{"formula": "cubic SeZn", "case": "+3% biaxial strain parallel to (001)", "xc": "GW (G0W0@PBE)", "calculated Eg^dir [eV]": 2.105, "experiment": "SeZn (F-43m): band gap 2.7 eV (p-type)"}
{"formula": "AlNi2PTi2", "sg": "R3m", "xc": "HSEsol", "calculated Eg^dir [eV]": 0.662}
{"formula": "S5Se3W4", "sg": "Cm", "case": "Cm configuration, 55% heteroatomic pairs", "xc": "GW (G0W0@PBE)", "calculated Eg^dir [eV]": 1.519}
{"formula": "cubic perovskite AlLaO3", "case": "+3% (110) biaxial strain, out-of-plane dimension fixed", "xc": "GW (G0W0@PBEsol)", "calculated Eg^dir [eV]": 4.773, "experiment": "unstrained AlLaO3 (perovskite, R-3c): band gap 5.6 eV"}